Calculated properties

r2SCAN+rVV10 run on Ba₂YGaTe₅ (Cmc2₁, #36), (010) slab, outermost layer YTe, subsurface Te finished: E_surf = 0.5 J/m2
r2SCAN+rVV10 run on Cu2ZrTe3 (C2/m), (100) surface, ending in Cu over Te finished: E_surf = 0.4 J/m2
DFT (r2SCAN) run on DyAlO3 (Pnma), (001) surface, ending in 2 O over O finished: E_surf = 1.9 J/m2
r2SCAN+rVV10 run on 2H-WTe2 (P63/mmc), (0001) surface, ending in Te over W finished: E_surf = 0.2 J/m2
DFT (r2SCAN) run on BiHP₄O₁₂ (P1̄, #2), (010) slab, outermost layer H (out of HO), subsurface O, O, P, O (out of HO) and PO finished: E_surf = 0.3 J/m2
DFT (r2SCAN) run on tetragonal WSi2 (I4/mmm), (110) surface, ending in WSi2 over WSi2 finished: E_surf = 2.4 J/m2
DFT (r2SCAN) run on CuBSeS (Cc, #9), (010) slab, outermost layer S, subsurface B finished: E_surf = 0.3 J/m2
DFT (r2SCAN) run on trigonal chromium(III) sulfide, (21̄1̄4) slab, outermost layer 3 S, subsurface 4 Cr finished: E_surf = 0.8 J/m2
DFT (r2SCAN) run on YCuSi (P6₃/mmc, #194), (101̄2) slab, outermost layer CuSi, subsurface 2 Y finished: E_surf = 1.4 J/m2
DFT (r2SCAN) run on BaNb₅O₈ (P4/m, #83), (100) slab, outermost layer half a layer of Ba, subsurface O finished: E_surf = 1.1 J/m2
DFT (r2SCAN) run on tungsten dinitride (WN₂) (Fd3̄m, #227), (100) slab, outermost layer half a layer of N, subsurface W finished: E_surf = 1.1 J/m2
r2SCAN+rVV10 run on SbS₂ (C2/m, #12), (001) slab, outermost layer Sb, subsurface S finished: E_surf = 0.3 J/m2